missing W atom near the interface between an amorphous HfO<sub>2</sub> overlayer and monolayer WS<sub>2</sub>, distance 3.1 Å from interface 2 into the WS<sub>2</sub> monolayer, site bonded to 6 S atoms; TASK (remark: one site in one model; one charge is only metastable; includes a wider rearrangement of the stack; not converged with the cell's size; a broken-symmetry spin state; the same calculation in HSE06 missed its lab check); CTL (+4/+3) referenced to the VBM of single-layer WS<sub>2</sub>: -0.45 eV